- tetragonal V₄Al₅ [No. 139]: r2SCAN zz component of the V electric-field-gradient tensor in its principal axis system 1.63 ×10²¹ V/m², (Vxx − Vyy)/Vzz at the V site 0.54, magnitude of e²qQ/h at the V site 2.05 MHz, highest-frequency V NQR line 0.425 MHz
- YMnCo [Imma]: r2SCAN zz component of the Co electric-field-gradient tensor in its principal axis system -3.44 ×10²¹ V/m², (Vxx − Vyy)/Vzz at the Co site 0.46, magnitude of e²qQ/h at the Co site 35.0 MHz, highest-frequency Co NQR line 7.33 MHz
- tetragonal Hf₂Ni₉Al [No. 123]: r2SCAN zz component of the Hf electric-field-gradient tensor in its principal axis system 1.10 ×10²¹ V/m², (Vxx − Vyy)/Vzz at the Hf site 0.00, magnitude of e²qQ/h at the Hf site 90.0 MHz, highest-frequency Hf NQR line 19.3 MHz, zz component of the Al electric-field-gradient tensor in its principal axis system -0.17 ×10²¹ V/m², (Vxx − Vyy)/Vzz at the Al site 0.00
- trigonal CdCo₂F₆ [No. 162]: r2SCAN+U zz component of the Cd electric-field-gradient tensor in its principal axis system 0.21 ×10²¹ V/m², (Vxx − Vyy)/Vzz at the Cd site 0.00, zz component of the Co electric-field-gradient tensor in its principal axis system 9.62 ×10²¹ V/m², (Vxx − Vyy)/Vzz at the Co site 0.00, magnitude of e²qQ/h at the Co site 97.7 MHz, highest-frequency Co NQR line 20.9 MHz
- tetragonal Si₂BP [No. 122]: r2SCAN zz component of the P electric-field-gradient tensor in its principal axis system -0.49 ×10²¹ V/m², (Vxx − Vyy)/Vzz at the P site 0.00
- hexagonal CaRh₄Ga₆ [No. 187]: r2SCAN zz component of the Ca electric-field-gradient tensor in its principal axis system -1.45 ×10²¹ V/m², (Vxx − Vyy)/Vzz at the Ca site 0.00, magnitude of e²qQ/h at the Ca site 1.43 MHz, highest-frequency Ca NQR line 0.307 MHz
- tetragonal EuNiAl₄Si₂ [No. 123]: r2SCAN zz component of the Si electric-field-gradient tensor in its principal axis system 1.58 ×10²¹ V/m², (Vxx − Vyy)/Vzz at the Si site 0.00
- tetragonal Mg₂Rh₂P [No. 127]: r2SCAN zz component of the P electric-field-gradient tensor in its principal axis system 4.91 ×10²¹ V/m², (Vxx − Vyy)/Vzz at the P site 0.00
- La2MgCoSb [P4/mmm]: r2SCAN+rVV10 zz component of the Sb electric-field-gradient tensor in its principal axis system 0.88 ×10²¹ V/m², (Vxx − Vyy)/Vzz at the Sb site 0.00, magnitude of e²qQ/h at the Sb site 11.6 MHz, highest-frequency Sb NQR line 3.48 MHz
- tetragonal La₂CoCuN [No. 123]: r2SCAN zz component of the La electric-field-gradient tensor in its principal axis system -26.8 ×10²¹ V/m², (Vxx − Vyy)/Vzz at the La site 0.05, magnitude of e²qQ/h at the La site 134 MHz, highest-frequency La NQR line 28.6 MHz, zz component of the Co electric-field-gradient tensor in its principal axis system -7.56 ×10²¹ V/m², (Vxx − Vyy)/Vzz at the Co site 0.14
- monoclinic AgBIF₄ [No. 12]: r2SCAN+rVV10 zz component of the Ag electric-field-gradient tensor in its principal axis system 6.01 ×10²¹ V/m², (Vxx − Vyy)/Vzz at the Ag site 0.08, zz component of the B electric-field-gradient tensor in its principal axis system -0.43 ×10²¹ V/m², (Vxx − Vyy)/Vzz at the B site 0.33, magnitude of e²qQ/h at the B site 0.421 MHz, highest-frequency B NQR line 0.215 MHz
- monoclinic Rb₃Li₂VF₉ [No. 12]: r2SCAN+U zz component of the Li electric-field-gradient tensor in its principal axis system 0.25 ×10²¹ V/m², (Vxx − Vyy)/Vzz at the Li site 0.01, magnitude of e²qQ/h at the Li site 0.243 MHz, highest-frequency Li NQR line 0.122 MHz, zz component of the V electric-field-gradient tensor in its principal axis system 11.2 ×10²¹ V/m², (Vxx − Vyy)/Vzz at the V site 0.10